compound & symmetry & case & method & remark & IP (HSE06, most stable facet) [eV] & HSE06 electron affinity [eV] \\
\hline
monoclinic copper germanium sulfide(010) slab & - & - & HSE06, as a correction to r²SCAN+rVV10 & a learned potential puts a cut that couldn't be used 0.08 J/m² lower & 5.76 & 4.25 \\
La3Si6N11(110) slab & P4bm, #100 & - & HSE06, as a correction to r²SCAN+rVV10 & a learned potential puts a cut that couldn't be used 0.34 J/m² lower & 3.86 & -0.41 \\
Cu2HgIn2S5(010) slab & Cm, #8 & - & HSE06, as a correction to r²SCAN+rVV10 & - & 5.54 & 4.65 \\
MgZrN2(10-14) slab & R-3m, #166 & - & HSE06, as a correction to r²SCAN+rVV10 & - & 4.70 & 2.67 \\
Tl2Mg(CO3)2 & R-3 & (0001) surface & HSE06, as a correction to r²SCAN+rVV10 & - & 5.37 & 1.79 \\
Ag2HgGeTe2Se2 & C2 & (100) surface & HSE06, as a correction to r²SCAN+rVV10 & - & 5.11 & 4.46 \\
chalcopyrite silver indium selenide(110) slab & - & - & HSE06, as a correction to r²SCAN+rVV10 & - & 5.93 & 4.93 \\
GaAlN2 & P3m1 & (10-10) surface & HSE06, as a correction to r²SCAN+rVV10 & - & 6.48 & 2.23 \\
AgC4N3 & Ima2 & (010) surface & HSE06, as a correction to r²SCAN+rVV10 & - & 6.73 & 1.90 \\
Ga2S3 & R-3m & (0001) surface & HSE06, as a correction to r²SCAN+rVV10 & the crystal distorts in a learned potential & 6.91 & 6.05 \\
Sc2Te5O13 & P-1 & (001) surface & HSE06, as a correction to r²SCAN+rVV10 & - & 5.84 & 1.72 \\
Ag2HgGeTe3Se(11-2) slab & Cm, #8 & - & HSE06, as a correction to r²SCAN+rVV10 & - & 5.26 & 4.65 \\